{"compound": "AuCu2In4", "space_group": "C2/m", "system": "(100) face, film 3.6 angstroms in thickness", "method": "PBEsol", "surface formation energy [J m-2]": 0.94}
{"compound": "RaCa2Sb2", "space_group": "P-3m1", "system": "tellurium incorporated on the antimony sublattice, 1/12 substitution", "method": "r2SCAN", "lattice parameter a [Å]": 5.210, "unit-cell parameter c [Å]": 8.606, "mean distance between the dopant and its 4 nearest neighbours [Å]": 3.213, "change in average atomic volume [%]": -0.354}